r2SCAN meta-GGA run on a-In-Ga-O (cation ratio In:Ga = 1:1), O atom (bonded to 2 In and 2 Ga at 1.89 to 2.28 Å), pristine, quenched model 8 (remark: such values missed their lab check; a learned potential made the glass) finished: quadrupole coupling C_Q of ¹⁷O = -2.81 MHz, field-gradient asymmetry η = 0.66
r2SCAN meta-GGA run on a-Ga-Zn-O (cation ratio Ga:Zn = 1:1), O atom (neighbours Ga at 1.75 Å (which has 3 O), Zn at 1.89 Å (4 O), Zn at 1.91 Å (4 O); 3.47 Å from the defect) at an O vacancy (charge +2; the missing O was bonded to 2 Ga and 1 Zn; nearest metals Zn at 2.0 Å, Ga at 2.2 Å, Ga at 2.9 Å, Zn at 3.3 Å and Ga at 3.5 Å) (remark: such values missed their lab check; a learned potential made the glass; the sign means little, as η is near 1) finished: quadrupole coupling C_Q of ¹⁷O = -5.26 MHz, field-gradient asymmetry η = 0.99